Computed values

DFT (r2SCAN) predicts that the 36 Ga atoms in amorphous oxide with a metal composition of In:Ga:Zn = 1:2:1 (defect-free quenched configuration #6) (remark: not checked against measurements; a learned potential made the glass) has a site-averaged Ga 1s binding energy shift ΔEB neglecting final-state effects for the 30 atoms with a first coordination shell of 4 O, relative to the overall Ga average of 0.03 eV and a site-averaged Ga 1s binding energy shift ΔEB neglecting final-state effects for the 6 atoms with a first coordination shell of 5 O, relative to the overall Ga average of -0.13 eV.